DFT results

the RPA on formation and cohesion (on PBEsol's orbitals) gives rhodarsenide (Rh2As) (remark: from grey As) a ΔEf^RPA of -0.41 eV per atom. the RPA on formation and cohesion (on PBEsol's orbitals) predicts that SnNi2Sc2 in P4/mbm (remark: from white Sn) has a ΔEf^RPA of -0.62 eV per atom. the RPA on formation and cohesion (on PBEsol's orbitals) gives half-Heusler PtScSb a ΔEf^RPA of -1.25 eV per atom. the RPA on formation and cohesion (on PBEsol's orbitals) gives ZrCaGeO5 in P-1 (remark: from hcp Zr) a ΔEf^RPA of -2.94 eV per atom. the RPA on formation and cohesion (on PBEsol's orbitals) gives Ti3ScN5 in Cm (remark: from hcp Ti) a ΔEf^RPA of -1.50 eV per atom. the RPA on formation and cohesion (on PBEsol's orbitals) gives BaCeO3 in Imma a ΔEf^RPA of -3.37 eV per atom. Measurements on BaCeO3 (Pnma) find a formation enthalpy of -1686.5 kJ/mol, or -3.4959 eV/atom (298.15 K, calorimetry). the RPA on formation and cohesion (on PBEsol's orbitals) gives Sc2Ir5AlB2 in P4/mbm a ΔEf^RPA of -0.96 eV per atom. the RPA on formation and cohesion (on PBEsol's orbitals) gives VBeCaN3 in P21 a ΔEf^RPA of -1.04 eV per atom and a cohesive energy in the random-phase approximation of 5.07 eV per atom.